formula & symmetry & theory & r2SCAN+U volume at room temperature including vibrational effects [A^3/atom] \\
\hline
titanium vanadium oxide Ti$_2$VO$_5$ & C2/c, monoclinic & r²SCAN+U, at 300 K with vibrations & 10.79 \\